NbO₂ (space group #141) by DFT-LDA → density of states N(E) averaged over approximately EF ± 0.2 eV 0.262 states/eV per atom
Hf₃TiN₄ (space group #221) by r²SCAN → density of states N(E) averaged over approximately EF ± 0.2 eV 0.360 states/eV per atom